Computed values

CsRbRu2O8 (C2/m, #12) by r2SCAN => net magnetic moment 0.00 μB/atom
Li2CrUS4 (P2/m) by r2SCAN => formation energy -1.48 eV/atom
CsNaP3 (Fmmm) by r2SCAN+rVV10 => distance to the next valence band 0.89 eV
Na3Cu2IrO6 (C2/m) by r2SCAN => mean electron effective mass 0.95 m_e
vacancy-ordered double perovskite Cs2PtI6 by r2SCAN+rVV10 => field gradient Vzz (Cs) 0.00 ×10²¹ V/m², field gradient Vzz (Pt) 0.00 ×10²¹ V/m², field gradient Vzz (I) 82.0 ×10²¹ V/m², field gradient's asymmetry (I) 0.00, quadrupole coupling size (I) 1365 MHz, highest NQR line (I) 409 MHz
KNaNpBr6 (P-31c, #163) by r2SCAN+rVV10 => nearest neighbours (Np–Br) 2.77 Å, nearest neighbours (Na–Br) 2.93 Å, nearest neighbours (K–Br) 3.22 Å
PbCd(SeO4)2 (R-3, #148) by r2SCAN => r2SCAN gap without the coupling 3.93 eV
ScRhAl2 (Cmcm) by r2SCAN => field gradient Vzz (Al) 1.76 ×10²¹ V/m², field gradient's asymmetry (Al) 0.26, quadrupole coupling size (Al) 6.25 MHz, highest NQR line (Al) 1.85 MHz
Pd2Cu2Zn7 (Imm2) by r2SCAN => field gradient Vzz (Pd) 4.55 ×10²¹ V/m², field gradient's asymmetry (Pd) 0.69, quadrupole coupling size (Pd) 72.7 MHz, highest NQR line (Pd) 20.2 MHz
MgCd2UO6 (P2_1/c, #14) by r2SCAN => field gradient Vzz (Mg) 0.42 ×10²¹ V/m², field gradient's asymmetry (Mg) 0.48, quadrupole coupling size (Mg) 2.04 MHz, highest NQR line (Mg) 0.588 MHz, field gradient Vzz (Cd) -7.45 ×10²¹ V/m², field gradient's asymmetry (Cd) 0.26
ZrNi4Pd (F-43m, #216) by r2SCAN => site moments (Zr) -0.10 μB, site moments (Ni) 0.38 μB, site moments (Pd) 0.04 μB
SrIr (P6_3/mmc, #194) by r2SCAN+rVV10 => states at the Fermi level per eV per atom of its element (Sr 4d) 0.43, states at the Fermi level per eV per atom of its element (Ir 5d) 0.78